[HSE06] LiAlSiS4 (space group No. 82): formation energy per atom = -1.12 eV/atom
[r2SCAN] CaEuAs2 (space group No. 187): formation energy per atom = -1.31 eV/atom
[LDA] Zr3Zn (space group No. 221): formation energy per atom = -0.16 eV/atom
[PBE] CsBaTaTe4 (space group No. 11): formation energy per atom = -0.95 eV/atom
[PBE] wurtzite-stannite Cu2MgSiSe4: formation energy per atom = -0.53 eV/atom
[vdW-DF-cx] Pb2ZnTiO5 (space group No. 99): formation energy per atom = -1.82 eV/atom
[r2SCAN] NbRe2Al (space group No. 225): formation energy per atom = -0.23 eV/atom
[r2SCAN] EuGa2H8 (space group I-4): formation energy per atom = -0.17 eV/atom